The (111) surface of Ba-Bi compound BaBi3 in Pm-3m, cubic (terminated by BaBi3 over BaBi3) was studied in r²SCAN+rVV10, where its displacement of surface barium atoms away from the middle of the slab equals -0.03 Å and its displacement of surface bismuth atoms away from the middle of the slab equals -0.14 Å.

The (111) surface of L12 Mn3Rh in Pm-3m (ending in Mn3Rh over Mn3Rh) was studied in DFT-r2SCAN, where its displacement of surface rhodium atoms away from the middle of the slab equals -0.12 Å.